{"compound": "Ce2NBi", "space_group": "No. 129", "method": "DFT (PBEsol)", "magnetic moment per atom [μB/atom]": 0.40}